{"formula": "GeSiTi", "sg": "C2/m, #12", "case": "on the lattice of MoGeSi", "xc": "r2SCAN", "average nearest-neighbor distance [angstrom]": 2.622, "average distance from the Ti site to its 10 nearest neighbors [angstrom]": 2.665}